Computed values

With GGA-PBE, we obtain for ordered Au$_{2}$Ge$_{1.5}$Si$_{1.5}$ in P$\bar{6}$m2 a formation energy of 0.14 eV atom⁻¹.
With SCAN, we obtain for Ga$_{2}$Sn$_{2}$Te$_{5}$ in P$\bar{3}$m1 (remark: doubtful: it includes the strain energy of another functional's geometry) a formation energy of -0.15 eV atom⁻¹.
Calculations on Ag2CdMg in P4/mmm with GGA-PBE yield a formation energy of -0.16 eV atom⁻¹.
With PET-OMat-S+D3(BJ) (machine-learned potential), we obtain for BiSbS$_{3}$ in R3m a formation energy of -0.40 eV atom⁻¹.
With MS2, we obtain for Sn2Zn3SeTe4 in Cm (remark: doubtful: it includes the strain energy of another functional's geometry) a formation energy of -0.21 eV atom⁻¹.
Calculations on VW$_{3}$SSe$_{7}$ in P3m1 with PET-OMat-S (machine-learned potential) (remark: doubtful: it includes the strain energy of another functional's geometry) yield a formation energy of -0.59 eV atom⁻¹.
With GGA-PBE, we obtain for GaAuCs$_{2}$I$_{6}$ in P4/mmm a formation energy of -0.89 eV atom⁻¹.
Calculations on YGa2N3 in Immm with GGA-PBE yield a formation energy of -0.66 eV atom⁻¹.